Simulation summary

formula; space group; method; remark; result
antiperovskite Sc3SnC; -; r²SCAN+rVV10; -; average volume per atom 18 Å³ per atom
NbTeSe; P3m1; r²SCAN; the magnetic order is undecided; magnetization M 0.0 μ_B/atom
Nd2Ti4O11; C2/c; r²SCAN; 4f moments left out; magnetization M 0.0 μ_B/atom
NaMgSb; Pnma; HSE06+D3; -; magnetization M 0.0 μ_B/atom
Li2BaPt2; I4/mmm; r²SCAN; -; magnetization M 0.0 μ_B/atom
YRh6Si3P; P-6m2; linear response in PBEsol; -; λ 0.21
potassium iodoplatinate; I4/m; r²SCAN+rVV10; -; "theoretical E_P at the smallest direct gap 1.66 eV; theoretical energy of the absorption threshold above the fundamental gap 0.13 eV"
LiRh3; P-6m2; r²SCAN; -; average volume per atom 14 Å³ per atom
diarsenic trioxide; Pc; r²SCAN+rVV10; -; magnetization M 0.0 μ_B/atom
Rb2ZrAs2; I-42d; r²SCAN; -; electronic dielectric constant 7.83
mercury(II) iodide; Pna21; r²SCAN+D4 with independent particles and r²SCAN+D4's gap; -; "ion-clamped dielectric constant within the independent-particle approximation (IPA) 5.66; variation of the optical absorption onset with polarisation 0.05 eV"
Pt2Ga; Fm-3m; r²SCAN; -; ρ(300 K) for 8 nm × 8 nm wire from r2SCAN 18.5 micro-ohm cm
Os2Ge3; Pbcn; HSE; -; "theoretical smallest valence-to-conduction band separation at the same k-point 1.28 eV; theoretical E_g (with SOC) 1.19 eV"
Ca2Pd; I4/mmm; r²SCAN+rVV10; -; "exfoliation energy normalised by in-plane area 72.6 meV/Å^2; exfoliation energy E_exf (dispersion term omitted) 63.1 meV/Å^2"
LiPd; R-3m; r²SCAN; -; ρ(300 K) for 8 nm × 8 nm wire from r2SCAN 7.8 micro-ohm cm
ScP5; P21/m; an independent-particle absorption spectrum (r²SCAN, shifted to G0W0's gap); -; "linear absorption coefficient at a wavelength of 1064 nm 0.92 per μm; birefringence Δn at 1064 nm 0.345; real part of the complex refractive index at 1064 nm 3.96; theoretical energy of the absorption threshold above the fundamental gap 0.46 eV"